DFT results

Calculations on silicon carbide in P6₃/mmc with PET-OMAD-S (machine-learned potential) yield an energy per atom referenced to the R3m structure of -4.59 meV/atom.